Calculated properties

At the r²SCAN+rVV10//rev-vdW-DF2 level, SiH2Cl2 adsorbed on Si-terminated PtSi(011) (axes b < a < c) precovered with 4.4 PF3 per nm² (1.58 nm² cell) (remark: the same calculation in rev-vdW-DF2 missed its lab check on clean surfaces; the layer has a lower arrangement that the search missed; the search may have missed a lower arrangement of the layer) shows an Ead (negative = bound) of -0.29 eV and a change in adsorption energy relative to the clean surface (positive = weaker binding) of 0.12 eV.
According to optB88-vdW//rev-vdW-DF2, MoO2Br2 adsorbed on Mo(321) with a precoverage of 12.6 NH nm⁻² (1.11 nm² cell) (remark: the same calculation in rev-vdW-DF2 missed its lab check on clean surfaces; it may split as it lands; a ligand has nearly left the adsorbed molecule) has an Ead (negative = bound) of -3.68 eV.
At the rev-vdW-DF2 level, CH3F(ads) on Rh(100) (remark: this method missed its lab check) shows an Ead (negative = bound) of -0.24 eV and an E_f [CH4(g)/HF(g)/H2(g) reference] of 0.87 eV.
According to r²SCAN+rVV10//rev-vdW-DF2, Al(CH3CH(CH2)CH3)3 adsorbed on Al/Ni-terminated NiAl(110) precovered with 6.1 Cl per nm² (1.64 nm² cell) (remark: the same calculation in rev-vdW-DF2 missed its lab check on clean surfaces; the layer rearranges into a higher form than its reference, and a lower one may exist; an adsorbed state may be short-lived; it may split as it lands; the search may have missed a lower arrangement of the layer) has an Ead (negative = bound) of -1.01 eV.
At the rev-vdW-DF2 level, RuCl2(CO)3 on Ru(0001) with 13.2 preadsorbed Al atoms per nm² (1.59 nm² cell) (remark: this method missed its lab check on clean surfaces; an adsorbed state may be short-lived; it may split as it lands; the search may have missed a lower arrangement of the layer) shows an Ead (negative = bound) of -3.77 eV.
According to ωB97M-V//r²SCAN+rVV10, Ti(NMe2)4 adsorbed on Si(110), with one H on each top Si atom (coverage 0.80 per nm², intact) (remark: not checked against measurements) has an energy of adsorption, negative when adsorption is favorable of -0.67 eV.
According to rev-vdW-DF2, C2H2 adsorbed on Ru/Si-terminated CsCl-type RuSi(110) precovered with 14.4 Si per nm² (0.97 nm² cell) (remark: this method missed its lab check on clean surfaces; the surface itself rearranges; an adsorbed state may be short-lived) has an Ead (negative = bound) of -2.44 eV and a change in adsorption energy relative to the clean surface (positive = weaker binding) of -0.57 eV.
At the rev-vdW-DF2 level, SiH2I2 adsorbed on Si-terminated MnP-type RhSi(011) (axes b < a < c) precovered with 10.1 F per nm² (1.58 nm² cell) (remark: this method missed its lab check on clean surfaces; the surface itself rearranges; the layer rearranges into a lower form than its reference; the layer has a lower arrangement that the search missed; may include a further rebuilding of the surface) shows an Ead (negative = bound) of -1.37 eV.